Simulation summary

Formula & Case & Functional & Remark & ΔH$_{subl}$ at T = 298 K [kJ mol⁻¹] \\
\hline
the sublimation Al2(NMe2)4(Me)2(s) → Al2(NMe2)4(Me)2(g) & molecular crystal, space group P21/c, 4 formula units per primitive cell, hypothetical packing copied from the Ga analogue, an ordered model of a disordered crystal & rev-vdW-DF2 & this method missed its lab check on differences between like compounds; this functional's sublimation energies depend on the pseudopotentials & 103.6 \\